Computed values

| Compound | Space group | Functional | Electron effective mass [electron masses] |
|---|---|---|---|
| tetragonal Tl2SeBr6 | I4/m | DFT (LDA) | 0.50 |